DFT results

Compound, System, Functional, Electronic energy of the doublet relative to the quartet [eV]
gaseous Ru(acac)2⁺, "quartet, cation of: bis(acetylacetonato)ruthenium", B2GP-PLYP-D3(BJ)//ωB97X-D3(BJ), 0.52